r²SCAN+rVV10 run on layered hexagonal polymorph of AlN (kept unbuckled) with calcium on 12.5% of the metal sites and 4.17% of the nitrogen sites vacant for charge balance, σ = 0, single SQS configuration, Al42Ca6N46 finished: effective coordination number around Al = 4.3, average bond length of Al = 1.943 angstrom, effective coordination number around Ca = 3.9, average bond length of Ca = 2.213 angstrom, effective coordination number around N = 4.2, average bond length of N = 1.953 angstrom